Calculated properties

With PET-OMat-S (machine-learned potential), we obtain for Ca2Ge3 [#12] (remark: without LO-TO splitting) a top zone-centre optical mode of 214 1/cm.